When LiNbAs2O7 (P1, triclinic) is calculated with r²SCAN shifted to the HSE06 gap, the n(0) is 1.93, the ε∞ is 3.73, the index of refraction at 589 nm is 1.98, the birefringence in the long-wavelength limit is 0.162, the 589 nm birefringence is 0.188 and the Abbe number Vd is 26.

We ran r²SCAN+rVV10 on C6H7ClCoN2O3 (P21/c, monoclinic) and found that its E_f is -0.43 eV atom⁻¹.

We ran r²SCAN+rVV10 on Sr2SnTe4 (Ama2, orthorhombic) and found that its mean atoms-in-molecules (AIM) charge on Sr is 1.50 e, its mean atoms-in-molecules (AIM) charge on Sn is 0.77 e and its mean atoms-in-molecules (AIM) charge on Te is -0.94 e.

When Ho5Sb3 (P63/mcm, hexagonal) is calculated with r²SCAN+rVV10, the average QTAIM atomic volume of Ho is 20.5 Å³ and the average QTAIM atomic volume of Sb is 36.3 Å³.

When C18H14N2 (C2/c) is calculated with r²SCAN+rVV10, the Vzz(N) is -8.91 ×10²¹ V/m², the quadrupole asymmetry parameter for nitrogen is 0.18, the magnitude of the N quadrupole coupling constant is 4.40 MHz and the max. NQR freq. (N) is 3.51 MHz.

We ran r²SCAN on UIr2Ge2 (P4/nmm, tetragonal) and found that its maximum spin moment within an atomic sphere is 2.34 μB.

We ran r²SCAN+rVV10 on C8H4CuN4NiS4 (P42/mmc) and found that its ε2^inter(3 eV) is 2.2 and its ε2^inter(5 eV) is 2.0.

We ran r²SCAN on Rb2AgF3 (C2/c) and found that its atomic volume is 21.6 Å^3/atom.

We ran r²SCAN on Au4In3Sn (Pmm2) and found that its average QTAIM atomic volume of Au is 23.4 Å³, its average QTAIM atomic volume of In is 18.7 Å³ and its average QTAIM atomic volume of Sn is 20.2 Å³.

When La3Co2Sn3 (C2/m, monoclinic) is calculated with r²SCAN, the nearest-neighbour bond length d(Co–Sn) is 2.56 Å, the nearest-neighbour bond length d(La–Co) is 2.68 Å and the nearest-neighbour bond length d(La–Sn) is 3.35 Å.

We ran r²SCAN on ScAu2Zn2 (P21/m, monoclinic) and found that its DOS at the Fermi level (SOC included) is 0.32 per eV per atom.

We ran r²SCAN on MnAu3Zn2 (P4/mmm, tetragonal) and found that its small-sphere absorption in water over the 400–700 nm range is 21 μm²/μm³ and its small-sphere absorption in water over the 700–1350 nm range is 2.0 μm²/μm³.